formula  space group  system  functional  remark  result
orthorhombic KMg3ZnAsO3  Amm2  Si incorporated on the As sublattice (Si(As)), 1 out of 4  PBE  -  mean distance from the doped site to its 6 nearest neighbours 2.816 Å; change in volume per atom 3.776 %
monoclinic Ti3WSi8  C2  In incorporated on the Si sublattice (In(Si)) (next to 2 Si and 4 Ti), 1 out of 24  PBEsol  -  mean distance from the doped site to its 6 nearest neighbours 2.629 Å; change in volume per atom 1.642 %
Cd3SnTe4  P4/mmm  Bi substituting for Sn, 1 in 4  r2SCAN  doubtful: the cell's symmetry or starting geometry may have kept it from a lower structure  mean distance from the doped site to its 6 nearest neighbours 3.111 Å
trigonal Sc2In3AlN6  P3m1  Hg incorporated on the In sublattice (Hg(In)) (site 2 of 3), dopant: Hg, 16.7%  PBEsol  -  mean distance from the doped site to its 6 nearest neighbours 2.819 Å; change in volume per atom 5.252 %
rock-salt NiO  -  Li incorporated on the Ni sublattice (Li(Ni)), dopant: Li, 12.5%  PBEsol  not the ground state  mean distance from the doped site to its 6 nearest neighbours 2.050 Å
hexagonal ordered W0.125Mo0.875N  P-6m2  Bi incorporated on the Mo sublattice (Bi(Mo)) (site 4 of 4), dopant: Bi, 14.3%  PBE  -  mean distance from the doped site to its 6 nearest neighbours 2.793 Å; change in volume per atom 8.997 %
LiNbO3-type InFeO3  R3c  Cd incorporated on the Fe sublattice (Cd(Fe)), dopant: Cd, 25%  r2SCAN  not the ground state  mean distance from the doped site to its 6 nearest neighbours 2.282 Å
Bi2RuFeO6  R3  Si substituting for Bi (site 2 of 2), 1 in 6  PBE  not the ground state; doubtful  mean distance from the doped site to its 6 nearest neighbours 1.880 Å; change in volume per atom -3.158 %